Computed values

crystal  space group  functional  remark  result  experiment
NiSc$_{2}$GeO$_{6}$  R3  r2SCAN+U  -  cell volume per atom 11 Å3/atom  -
Ba3Cu2Ge4  C2/m  r²SCAN  -  Cu–Ge nearest-neighbor distance 2.43 Å; Ba–Cu nearest-neighbor distance 3.47 Å; Ba–Ge nearest-neighbor distance 3.49 Å  -
Cs2Ag3CeF12  C2  HSE06  -  computed energy gap 2.6 eV  -
C$_{6}$H$_{8}$N$_{2}$OS  P2$_{1}$/c  r2SCAN + SOC  -  valence-band spin splitting 0.00 meV; linear-in-k valence-band spin-splitting parameter 0.00 eV Å; conduction-band spin splitting Δ$_{c}$ 0.00 meV; CB spin-splitting coefficient α 0.00 eV Å  -
RbAg$_{3}$ZrS$_{4}$  P-43m  r2SCAN+rVV10  -  mean atoms-in-molecules (AIM) basin volume for Rb 30.0 Å3; mean atoms-in-molecules (AIM) basin volume for Ag 25.7 Å3; mean atoms-in-molecules (AIM) basin volume for Zr 13.7 Å3; mean atoms-in-molecules (AIM) basin volume for S 31.8 Å3  -
C30H28CuN8O6S2  P-1  HSE06  -  max abs(m) in Cu atomic spheres 0.74 μ_B  -
Rb$_{2}$TeI$_{4}$  I4/mmm  r2SCAN+rVV10 shifted to the HSE06 gap  -  RI (long-wavelength limit) 2.17; ε$_{∞}$ 4.69; refractive index at a wavelength of 589 nm 2.38; long-wavelength Δn 0.601; birefringence at 589 nm 0.828; lowest photon energy with direct absorption coefficient α$_{dir}$ ≥ 1 μm⁻¹ 2.94 eV  -
Nb4Co2In5  P2/m  r²SCAN  -  mean atoms-in-molecules (AIM) basin volume for Nb 16.5 Å3; mean atoms-in-molecules (AIM) basin volume for Co 14.1 Å3; mean atoms-in-molecules (AIM) basin volume for In 22.1 Å3  -
La$_{6}$Co$_{13}$Sn  I4/mcm  r²SCAN  -  N(E$_{F}$) 0.62 per eV per atom  -
aplowite CoSO$_{4}$·4H$_{2}$O  -  r2SCAN+U+rVV10  -  T$_{CW}$ -0.67 K  -
C4H10N16O8  P-1  r2SCAN+rVV10  -  H–N nearest-neighbor distance 1.01 Å; O–N nearest-neighbor distance 1.23 Å; C–N nearest-neighbor distance 1.30 Å; nearest-neighbour spacing d(N–N) 1.35 Å  -
LaPt3In3  P63/m  r²SCAN  -  λ at the reflectance dip 420 nm; reflectance at the dip 43 %  -
KTl2TmCl6  R-3  HSE06  4f levels left out  computed minimum vertical gap between the valence and conduction bands 5.09 eV  -
Cu6Zn3As4S12  R3  r²SCAN  -  shear modulus G 31.6 GPa; Young's modulus E 82.3 GPa; Poisson's ratio σ 0.30; volumetric mass density 4.40 g/cm^3; bulk modulus of elasticity 69.1 GPa; A$_{U}$ 0.71  density 4.3 g/cm³ (nowackiite, single crystal, calculated from cell, X-ray)
Li8CeSe6  R-3  r²SCAN  -  density-of-states mass of conduction electrons 39 mₑ; electron effective density of states (Nc) at room temperature 6.2e+21 cm^-3; energy offset of the second conduction band from the first 0.14 eV; hole effective mass 2.6 mₑ; m$_{dh}$* 5.5 mₑ; hole effective density of states (Nv) at room temperature 3.3e+20 cm^-3  -
HfZr3Pd4  Pm  r²SCAN  -  formation energy from the elements -0.7 eV/atom  -
AgBr$_{2}$Cl$_{5}$  P1  r2SCAN+rVV10  -  cell volume per atom 26 Å3/atom  -
O3-lithium titanium disulfide  -  r²SCAN  -  V$_{zz}$ at the Li nucleus 0.00 ×10²¹ V/m²; V$_{zz}$ at the Ti nucleus -1.22 ×10²¹ V/m²; EFG asymmetry parameter η at the Ti site 0.00; magnitude of C$_{Q}$(Ti) 7.28 MHz; Ti NQR frequency ν$_{NQR}$ (highest line) 1.56 MHz; V$_{zz}$ at the S nucleus -0.50 ×10²¹ V/m²  -
C$_{11}$H$_{14}$Ag$_{2}$I$_{3}$NS$_{2}$  P-1  r2SCAN+rVV10  -  energy above hull (E$_{hull}$) 116 meV atom⁻¹; cohesion energy 4.32 eV/atom; volumetric mass density 3.06 g/cm^3; SOC-corrected formation energy -0.103 eV/atom  -
Mn$_{4}$CrSe$_{8}$  R-3m  r²SCAN  -  cell volume per atom 21 Å3/atom  -
Nb$_{3}$W$_{2}$Mo  Imma  r²SCAN  -  per-atom electron population of the occupied Nb(4d) states 4.2; occupied Nb 4d band centre relative to E$_{F}$ -2.12 eV; per-atom electron population of the occupied W(5d) states 4.9; occupied W 5d band centre relative to E$_{F}$ -2.02 eV; per-atom electron population of the occupied Mo(4d) states 5.3; occupied Mo 4d band centre relative to E$_{F}$ -1.96 eV  -
RbCdAsO4  R-3  r2SCAN shifted to the HSE06 gap  -  RI (long-wavelength limit) 1.68; ε$_{∞}$ 2.81; refractive index at a wavelength of 589 nm 1.70; long-wavelength Δn 0.002; birefringence at 589 nm 0.003; Abbe's number 40  -
CrFe$_{2}$Ni  Cmm2  r²SCAN  -  cell volume per atom 11 Å3/atom  -
K$_{3}$AgNp$_{2}$O$_{9}$  P-3m1  r²SCAN  -  cell volume per atom 16 Å3/atom  -
RbAgPS3  C2/m  r2SCAN+rVV10  -  V$_{zz}$ at the P nucleus -1.40 ×10²¹ V/m²; EFG asymmetry parameter η at the P site 0.48  -
RaPuCl6  R-3  r2SCAN+U  -  per-atom electron population of the occupied Pu(6d) states 2.2; per-atom electron population of the occupied Pu(5f) states 4.8; mean energy of the filled plutonium 5f states measured from the valence band edge -1.46 eV; per-atom electron population of the occupied Cl(3p) states 5.4; mean energy of the filled chlorine 3p states measured from the valence band edge -1.28 eV  -
Mg$_{2}$ZnAl$_{2}$  P4/mbm  r²SCAN  -  cell volume per atom 19 Å3/atom  -
KNaTl$_{2}$Cl$_{8}$  I-4  r2SCAN+rVV10  -  average QTAIM charge of K 0.86 e; average QTAIM charge of Na 0.91 e; average QTAIM charge of Tl 1.37 e; average QTAIM charge of Cl -0.56 e  -
La$_{5}$RuPb$_{3}$  P6$_{3}$/mcm  r²SCAN  -  unscreened plasma energy of the conduction electrons 1.69 eV; lowest bare plasma energy over all polarisations 1.29 eV; lowest plasmon energy ħω_pl 11.53 eV; opaque-surface solar absorptance α$_{sol}$ 48 %; T$_{vis}$ of a 10 nm film 26 %; width of the hyperbolic region 0.00 eV  -
K2TiF8  C2/m  r²SCAN  -  CBM effective mass 15.00 mₑ  -
Ti$_{4}$BN$_{2}$  Cmcm  r²SCAN  metallic, and in good metals electrons carry most of the heat  electronic thermal conductivity κ$_{e}$ at room temperature estimated using the Wiedemann-Franz law 19 W/(m K); B/G 1.58; longitudinal wave velocity 9.28 km/s; shear wave velocity 5.44 km/s; v$_{m}$ 6.03 km/s; Debye temperature θ$_{D}$ 808 K; minimum lattice thermal conductivity 2.3 W/(m K)  -
Ca$_{2}$Ni$_{3}$AgAs$_{4}$  P-4m2  r²SCAN  -  interband ε$_{2}$ at 0.5 eV 57; interband ε$_{2}$ at 0.75 eV 57; interband ε$_{2}$ at 1 eV 39; interband ε$_{2}$ at 1.25 eV 26; interband ε$_{2}$ at 1.5 eV 15; interband ε$_{2}$ at 2 eV 7.6  -